Compound; Space group; Functional; States at the Fermi level [per eV per atom]
Zr2Cu2Al3; Cmcm; DFT-r2SCAN; 0.29
BiNbSe; C2/m, monoclinic; DFT-r2SCAN; 0.35